First-principles data

crystal  symmetry  case  theory  remark  result
Ga4Al3P3As4  Cm, monoclinic  Hg dopant on an Al site (Hg(Al)) (next to 2 As and 2 P), on 1 of 6 sublattice sites  r2SCAN+D4  -  calculated max. energy gap near EF 1.339 eV; calculated energy separation between the highest filled and lowest empty states 0.000 eV
Pt6Ni5P  Immm  -  r²SCAN  -  near-Fermi-level density of states (DOS, window half-width ≈ 0.4 eV) 0.948 states/eV per atom; spin polarization near the Fermi level -61.78 %; maximum site-projected spin moment 0.937 μ_B
Zr3CoRh2Cu3Si6  F222, orthorhombic  -  MACE-MPA-0 (machine-learned potential)  -  S-wave velocity of the polycrystalline material 3.319 km s⁻¹; elastic Debye temperature θD 452.1 K
CuIrS2  C2/m, monoclinic  (1 0 0)-oriented surface, thickness t = 11.7 Å  GGA-PBEsol  -  valence band maximum below the vacuum level 4.21 eV
Y3As2Bi  P-3m1, trigonal  (10-10)-oriented surface, thickness t = 7.2 Å  r²SCAN  -  surface energy per unit area 1.61 J/m2
2H-CuAlO2  P6_3/mmc, hexagonal  (10-10)-oriented surface, thickness t = 7.4 Å  PBEsol+U  doubtful: it includes the strain energy of another functional's geometry  surface energy per unit area 1.29 J/m2
BaAuNiSn2  P4/nmm, tetragonal  (1 0 0)-oriented surface, thickness t = 4.7 Å  HSE  doubtful  near-Fermi-level density of states (DOS, window half-width ≈ 0.2 eV) 0.317 states/eV per atom
Ta3WSe8  Cm  sheet, 1 layer  r2SCAN+D3(BJ)  -  cleavage energy 0.47 J/m2
cubic PdS2  -  -  r²SCAN  -  near-Fermi-level density of states (DOS, window half-width ≈ 0.4 eV) 0.572 states/eV per atom
MgPtPdAl  F-43m  (110) surface, 13.1 Å film  HSE  doubtful: it includes the strain energy of another functional's geometry  surface energy per unit area 1.20 J/m2
Hf3Zr5N8  R-3m  Cl substituting for N (next to 3 Hf and 3 Zr), 1 in 16  r²SCAN  -  near-Fermi-level density of states (DOS, window half-width ≈ 0.4 eV) 0.298 states/eV per atom
Cu4AlGa3O8  C2/m, monoclinic  -  WC  doubtful: it includes the strain energy of another functional's geometry  formation energy from the elements -1.56 eV/atom
Mn2Fe3Pt2Ni3  P4mm, tetragonal  -  r²SCAN  not the ground state  net magnetic moment μ 2.03 Bohr magnetons per atom
MgSc5Ni6  Immm, orthorhombic  -  r2SCAN+rVV10  -  calculated band gap 0.00 eV
WIr  -  thin (110)-oriented layer, thickness ≈ 8 Å, indexed as {100} in the underlying cubic cell, Co substituted for the outermost Ir  GGA-PBEsol  -  near-Fermi-level density of states (DOS, window half-width ≈ 0.2 eV) 1.140 states/eV per atom; spin polarization near the Fermi level -10.01 %; maximum site-projected spin moment 0.353 μ_B
Pt4Cu5  I4/mmm, tetragonal  -  HSE  -  near-Fermi-level density of states (DOS, window half-width ≈ 0.2 eV) 0.444 states/eV per atom
V2MnPd8  -  thin (100)-oriented layer, film thickness ~13 Å, plane indexed on the ordered lattice, Ag replacing the outermost Pd atoms  HSE  doubtful  E_vac − EF 3.80 eV
CaCu2O3  Pmmn, orthorhombic  Pb dopant on a Cu site (Pb(Cu)), on 1 of 16 sublattice sites  r²SCAN  -  near-Fermi-level density of states (DOS, window half-width ≈ 0.4 eV) 0.285 states/eV per atom
Hf2ZrS3Se3  P31m, trigonal  two-dimensional crystal, 3-layer  HSE06+D3  -  cleavage energy 0.26 J/m2
WPdNi2Ge2  P4mm, tetragonal  neutral antisite Pd on the Ni sublattice (Pd(Ni)), 24-atom supercell  GGA-PBEsol  -  near-Fermi-level density of states (DOS, window half-width ≈ 0.4 eV) 0.691 states/eV per atom
KNbO3  R-3, rhombohedral  (11-20)-oriented surface, thickness t = 10.9 Å  GGA-PBEsol  -  electron affinity (EA) 2.57 eV
Nb2Co3Zn2  R-3m, rhombohedral  (10-11)-oriented surface, thickness t = 10.7 Å  SOGGA  -  near-Fermi-level density of states (DOS, window half-width ≈ 0.2 eV) 0.613 states/eV per atom; spin polarization near the Fermi level 10.91 %; maximum site-projected spin moment 0.786 μ_B
Au4In2Sb  R-3m, rhombohedral  (0001)-oriented surface, thickness t = 13.2 Å  LDA  doubtful: it includes the strain energy of another functional's geometry  surface energy per unit area 1.39 J/m2
Y3CuZn2  P4/mmm, tetragonal  (1 0 1)-oriented surface, thickness t = 9.9 Å  r²SCAN  -  E_vac − EF 3.37 eV
CrZnSF5  P1, triclinic  Al dopant on a Zn site (Al(Zn)) (4-fold site), on 1 of 4 sublattice sites  GGA-PBEsol  -  substitution energy E_sub -3.46 eV
Ge9Si7  R3m  Al substituting for Ge (site 6 of 9), 1 in 27  r²SCAN  -  cell length a 3.941 angstrom; c lattice constant 77.08 angstrom; average nearest-neighbor distance at the 4-coordinate dopant site 2.438 angstrom; relative change in volume per atom 0.330 %
ScIn3S6  P2_1/m, monoclinic  -  GGA-PBEsol  -  frequency of the lowest Γ-point optical mode (negative values denote imaginary frequencies) 27.60 1/cm
ErMn2Si2  I4/mmm, tetragonal  (1 0 0)-oriented surface, thickness t = 3.8 Å  r²SCAN  doubtful  near-Fermi-level density of states (DOS, window half-width ≈ 0.2 eV) 0.760 states/eV per atom
Ta  P6_3/mmc, hexagonal  substitutional Zr dopant (Zr(Ta)) (16-fold site), on 1 of 36 sublattice sites  HSE12s  -  near-Fermi-level density of states (DOS, window half-width ≈ 0.4 eV) 0.700 states/eV per atom
Y4SnBi2  I-42d, tetragonal  neutral interstitial C (C(i)), supercell size: 28 atoms, reference: pure elements  r²SCAN  -  defect formation energy 0.86 eV
Mn10B4GaGe  I422  -  GGA-PBEsol  -  V/N 9.9 Å^3/atom
MgSc2Zn  P4/mmm  neutral Sc-on-Zn antisite, 32-atom cell  r²SCAN  -  average outward displacement of the defect's nearest neighbors 0.148 angstrom; largest displacement of a host atom 0.170 angstrom